Computed values

Crystal	Symmetry	Theory	Reflectance at 450 nm [%]	Reflectance at 550 nm [%]	Reflectance at 633 nm [%]	Reflectance at 650 nm [%]
Ag7Al3	Pm	r2SCAN meta-GGA	68	70	74	76
tetragonal Sr$_{2}$CaZn$_{4}$Ga$_{3}$	P-4m2	r2SCAN meta-GGA	61	59	57	56
orthorhombic MgRu$_{2}$Al$_{10}$	Cmcm	r2SCAN meta-GGA	60	58	55	54
orthorhombic Sc$_{5}$IrAu$_{2}$	Pbam	r2SCAN meta-GGA	39	48	50	50
orthorhombic YNiSn$_{2}$	Immm	r2SCAN meta-GGA	49	51	53	53
Ca2Ru2Ga3	C2/m	r2SCAN meta-GGA	41	50	54	55
orthorhombic Y$_{6}$Pt$_{5}$Cu	Immm	r2SCAN meta-GGA	32	44	51	52
orthorhombic Pd$_{3}$GeSe	Pmc2$_{1}$	r2SCAN meta-GGA	54	51	52	52
rhombohedral Y$_{3}$Ni$_{7}$Al$_{2}$	R-3m	r2SCAN meta-GGA	50	56	65	65
monoclinic La$_{2}$Ga$_{2}$Ge	C2/m	r2SCAN meta-GGA	47	47	49	50
LaMgAl	P-62m	r2SCAN meta-GGA	62	63	65	65
SrPt2Si	P6222	r2SCAN meta-GGA	44	40	38	39